Simulation summary

Ba₂Ti₃NbAs₄O₂ (#65) by r²SCAN → density 5.69 g/cm³, energy above competing phases 53 meV/atom, cohesive energy 5.18 eV/atom, states at Fermi level 0.28 per eV per atom
AgNb₂Se₄ (#8) by r²SCAN → density 6.28 g/cm³, energy above competing phases 26 meV/atom, cohesive energy 4.53 eV/atom, states at Fermi level 0.25 per eV per atom
La2PtGe (P21/m) by r²SCAN → density 8.44 g/cm³, energy above competing phases 35 meV/atom, states at Fermi level 0.31 per eV per atom
LiRhCdSn (#216) by r²SCAN → density 8.47 g/cm³, energy above competing phases 6 meV/atom, cohesive energy 3.25 eV/atom, states at Fermi level 0.37 per eV per atom
Ba₂BiCoO₆ (#139) by r²SCAN+U → density 7.50 g/cm³, energy above competing phases 15 meV/atom
Sr₃Al₂F₁₂ (#230) by r²SCAN → density 3.67 g/cm³, energy above competing phases 74 meV/atom, cohesive energy 5.37 eV/atom
tetragonal caesium azide (#140) by r²SCAN+rVV10 → density 3.46 g/cm³, energy above competing phases -17 meV/atom, cohesive energy 4.04 eV/atom [lab value: density = 3.5 g/cm³ (approximate)]
SrCa₂Cd₂As₂Se₂ (#166) by r²SCAN → density 4.94 g/cm³, energy above competing phases 19 meV/atom, cohesive energy 3.55 eV/atom
BeCN₂ (#70) by r²SCAN → density 1.72 g/cm³, cohesive energy 5.75 eV/atom
Rh₄GeB (#62) by r²SCAN → density 10.85 g/cm³, energy above competing phases 79 meV/atom, cohesive energy 5.62 eV/atom, states at Fermi level 0.90 per eV per atom
ThCoGe₂ (#63) by r²SCAN → density 9.82 g/cm³, energy above competing phases -10 meV/atom, cohesive energy 5.25 eV/atom, states at Fermi level 0.53 per eV per atom
Sc₄Ti₃ReN₈ (#166) by r²SCAN → density 6.28 g/cm³, energy above competing phases 43 meV/atom, cohesive energy 6.55 eV/atom, states at Fermi level 0.30 per eV per atom
Ba₄GeSiAs₈ (#82) by r²SCAN+rVV10 → density 5.12 g/cm³, energy above competing phases 3 meV/atom, cohesive energy 3.91 eV/atom
Rh₂TiGe (#139) by r²SCAN → density 9.62 g/cm³, energy above competing phases -25 meV/atom, cohesive energy 5.69 eV/atom, states at Fermi level 0.28 per eV per atom
ZrTa₂C₂ (#166) by r²SCAN → density 11.73 g/cm³, energy above competing phases -9 meV/atom, cohesive energy 8.20 eV/atom, states at Fermi level 0.19 per eV per atom
CaBe₂N₂ (#140), without spin polarization by r²SCAN → density 2.68 g/cm³, cohesive energy 5.10 eV/atom
double perovskite barium magnesium tungstate by r²SCAN → density 7.20 g/cm³, energy above competing phases -54 meV/atom, cohesive energy 6.09 eV/atom
barium tetragermanate-type BaSi₄O₉ (#150) by r²SCAN → density 3.98 g/cm³, energy above competing phases 30 meV/atom, cohesive energy 6.36 eV/atom
Ni₁₁Ge₂BTe₃ (#38) by r²SCAN → density 7.66 g/cm³, energy above competing phases 124 meV/atom, cohesive energy 4.35 eV/atom, states at Fermi level 0.49 per eV per atom
Rb₂CaSnO₄ (#58) by r²SCAN+rVV10 → density 5.22 g/cm³, energy above competing phases 23 meV/atom, cohesive energy 4.48 eV/atom
Ti2Ga5Ge (P-4m2) by r²SCAN → density 6.95 g/cm³, energy above competing phases 20 meV/atom, cohesive energy 3.80 eV/atom, states at Fermi level 0.22 per eV per atom
Er₅Rh₂B₈ (#71) by r²SCAN → density 9.66 g/cm³, energy above competing phases 133 meV/atom, states at Fermi level 0.35 per eV per atom
NbNi₆Al (#194) by r²SCAN → density 8.51 g/cm³, energy above competing phases 61 meV/atom, cohesive energy 5.05 eV/atom, states at Fermi level 0.16 per eV per atom
TlV₄Se₄S₄ (#8) by r²SCAN → density 4.44 g/cm³, energy above competing phases 34 meV/atom, cohesive energy 4.22 eV/atom, states at Fermi level 0.08 per eV per atom
CdSiP2 (I-42d) by r²SCAN → density 3.97 g/cm³, energy above competing phases -114 meV/atom, cohesive energy 3.42 eV/atom [lab value: density = 4 g/cm³ (chalcopyrite)]
V2CH2 (P-3m1) by r²SCAN → density 5.27 g/cm³, energy above competing phases 3 meV/atom, cohesive energy 4.77 eV/atom, states at Fermi level 0.52 per eV per atom
MoPt₃ (#12) by r²SCAN → density 18.63 g/cm³, energy above competing phases 13 meV/atom, cohesive energy 5.97 eV/atom, states at Fermi level 0.79 per eV per atom
Cs₅BaPd₉Se₁₂ (#67) by r²SCAN → density 5.76 g/cm³, energy above competing phases 34 meV/atom, cohesive energy 3.59 eV/atom, states at Fermi level 0.19 per eV per atom
lanthanum orthovanadate (#64) by r²SCAN → density 4.66 g/cm³, energy above competing phases 12 meV/atom, cohesive energy 6.59 eV/atom
NaBa₃BiO₆ (#167) by PBEsol → density 6.59 g/cm³, energy above competing phases -106 meV/atom
Cu2ZnSiS4 (Pmn21) by r²SCAN → density 4.04 g/cm³, energy above competing phases -15 meV/atom, cohesive energy 3.90 eV/atom [lab value: density = 3.94 g/cm³ (orthorhombic wurtz-stannite, observed)]
Sr5In (Cmcm) by r²SCAN → density 3.13 g/cm³, energy above competing phases 25 meV/atom, cohesive energy 2.10 eV/atom, states at Fermi level 0.64 per eV per atom